First-principles data

## RbAg2FeV2O8 (P-3)
r2SCAN+U results
average on-site harmonic force constant for rubidium: 40 N/m
average on-site harmonic force constant for silver: 55 N/m
average on-site harmonic force constant for iron: 205 N/m
average on-site harmonic force constant for vanadium: 736 N/m
average on-site harmonic force constant for oxygen: 221 N/m

## Sr2PtIrO6 (C2/m), Ir 4f7/2
DFT-HSE06 results
core-level-to-VBM binding energy difference: 61.60 eV